Q: What does revPBE give for Ni₄AgCuSn₂ [R-3m]?
A: The E_form is -0.03 eV atom⁻¹.